Simulation summary

According to LAK, ScTiCu₄ZnAl [P4/mmm, No. 123] has a density of states N(E) averaged over approximately EF ± 0.2 eV of 0.349 states/eV per atom.
At the WC level, Ga2Sb [P63/mmc] shows a density of states N(E) averaged over approximately EF ± 0.4 eV of 0.367 states/eV per atom.
At the evGW0@r²SCAN level, anti-Ruddlesden–Popper Ca₄As₂O [I4/mmm, No. 139] shows a calculated electronic band gap of 2.4 eV.
According to HISS, Ni₅AuSn₂ [Amm2, No. 38] has a density of states N(E) averaged over approximately EF ± 0.2 eV of 0.380 states/eV per atom.
At the GGA-PBEsol level, Y₅P [C2/m, No. 12] shows a density of states N(E) averaged over approximately EF ± 0.4 eV of 1.243 states/eV per atom and a max. Γ phonon freq. (computed cell) of 343.7 1/cm.
According to HSE, Pb₃MoO₆ [R3̄, No. 148] (lattice fixed to that of Ca₃MoO₆) has a calculated electronic band gap of 1.9 eV.
At the Stillinger-Weber (force field) level, ordered Cd₀.₈Hg₀.₂Se [R3m, No. 160] (P = 8 GPa) shows a cell volume per atom of 25 Å³/atom.
According to GGA-PBEsol, K₂HfH₆ [P6̄2m, No. 189] has a B0 of 39 GPa.
According to HSE, HfTaGaC [P3̄m1, No. 164] (+1% equibiaxial strain in (112̄0)) has a calculated electronic band gap of 0.0 eV.
At the r²SCAN level, InGa₂Zn [R3̄m, No. 166] (lattice fixed to that of InGa₂Al) shows a mean NN distance of 2.843 Å and an average nearest-neighbor distance at the 12-coordinate Zn site of 2.924 Å.
According to MACE-MPA-0+D3(BJ) (machine-learned potential), BaPbHf₂O₆ [Imm2, No. 44] has a ΔHf of -3.2 eV atom⁻¹.
According to PET-MAD-S 1.6 (machine-learned potential), BaMg₂ZnGa [I4mm, No. 107] has a ΔHf of -0.3 eV atom⁻¹.